{"formula": "ZrV3", "sg": "P4/nmm", "xc": "PBEsol", "lowest ω_opt(Γ) (< 0 if imaginary) [cm-1]": 38.79}
{"formula": "Cd3GeTe4", "sg": "Pm-3m", "xc": "PBEsol", "lowest ω_opt(Γ) (< 0 if imaginary) [cm-1]": -65.85}
{"formula": "NbMn8Ni3", "sg": "P3m1", "xc": "r²SCAN", "remark": "doubtful", "lowest ω_opt(Γ) (< 0 if imaginary) [cm-1]": -49.32}
{"formula": "UWN4", "sg": "P4/mmm", "case": "+1% isotropic strain within the (001) plane", "xc": "PBEsol", "lowest ω_opt(Γ) (< 0 if imaginary) [cm-1]": -512.8}
{"formula": "HfPd9Ga2", "sg": "P4/mmm", "xc": "HSE06", "lowest ω_opt(Γ) (< 0 if imaginary) [cm-1]": 62.24}
{"formula": "Cd2Zn3Te5", "sg": "I-4m2", "xc": "WC", "lowest ω_opt(Γ) (< 0 if imaginary) [cm-1]": 28.07}
{"formula": "BaCaHf2O6", "sg": "Fm-3m", "xc": "SevenNet-l3i5 (machine-learned potential)", "lowest ω_opt(Γ) (< 0 if imaginary) [cm-1]": -165.7}
{"formula": "Ca2CrO3Cl", "sg": "P4/nmm", "xc": "r2SCAN+rVV10", "lowest ω_opt(Γ) (< 0 if imaginary) [cm-1]": 59.39}
{"formula": "ScZnIn2", "sg": "P4/mmm", "xc": "MACE-MPA-0 (machine-learned potential)", "lowest ω_opt(Γ) (< 0 if imaginary) [cm-1]": 81.67}
{"formula": "V3Co4Ge2Si2", "sg": "Immm", "xc": "MACE-MPA-0 (machine-learned potential)", "lowest ω_opt(Γ) (< 0 if imaginary) [cm-1]": 86.44}
{"formula": "LaRuPbSi", "sg": "P21/m", "xc": "MACE-MPA-0 (machine-learned potential)", "lowest ω_opt(Γ) (< 0 if imaginary) [cm-1]": 49.72}
{"formula": "Ti2Ta2CoAl7", "sg": "Imm2", "xc": "PET-OMat-S (machine-learned potential)", "lowest ω_opt(Γ) (< 0 if imaginary) [cm-1]": 86.43}
{"formula": "CaHfN2O8", "sg": "P-3", "xc": "MACE-MPA-0 (machine-learned potential)", "lowest ω_opt(Γ) (< 0 if imaginary) [cm-1]": -90.54}
{"formula": "Ni3Au2Ga2", "sg": "R-3m", "xc": "PET-OMat-S (machine-learned potential)", "lowest ω_opt(Γ) (< 0 if imaginary) [cm-1]": 59.21}
{"formula": "NbCr3Al2C2", "sg": "P3m1", "xc": "PET-OMat-S (machine-learned potential)", "lowest ω_opt(Γ) (< 0 if imaginary) [cm-1]": 89.47}
{"formula": "Mg4PdCu3", "sg": "P4/mmm", "xc": "PBEsol", "lowest ω_opt(Γ) (< 0 if imaginary) [cm-1]": 45.69}
{"formula": "Sc2Ru4GaIn", "sg": "P4/mmm", "xc": "PET-MAD-S 1.6 (machine-learned potential)", "lowest ω_opt(Γ) (< 0 if imaginary) [cm-1]": 95.29}
{"formula": "CaMgYTaO6", "sg": "F-43m", "xc": "SevenNet-l3i5 (machine-learned potential)", "lowest ω_opt(Γ) (< 0 if imaginary) [cm-1]": -287.8}
{"formula": "CdZn3SeTe3", "sg": "Amm2", "xc": "PET-OMat-S (machine-learned potential)", "lowest ω_opt(Γ) (< 0 if imaginary) [cm-1]": 26.57}
{"formula": "Sc3Ir2Zn", "sg": "P4/mmm", "xc": "PET-OMat-S (machine-learned potential)", "lowest ω_opt(Γ) (< 0 if imaginary) [cm-1]": 84.50}
{"formula": "Cu2CdSiS2Se2", "sg": "Fmm2", "xc": "PBEsol", "lowest ω_opt(Γ) (< 0 if imaginary) [cm-1]": 49.34}
{"formula": "MgHg2STe2", "sg": "P3m1", "xc": "PET-MAD-S 1.6 (machine-learned potential)", "lowest ω_opt(Γ) (< 0 if imaginary) [cm-1]": 19.31}
{"formula": "C8H7BrO2", "sg": "P-1", "case": "4 GPa", "xc": "r2SCAN+D3(BJ)", "lowest ω_opt(Γ) (< 0 if imaginary) [cm-1]": 63.92}
{"formula": "Nb6FePd", "sg": "Pm-3", "xc": "PET-OMat-S (machine-learned potential)", "lowest ω_opt(Γ) (< 0 if imaginary) [cm-1]": 113.6}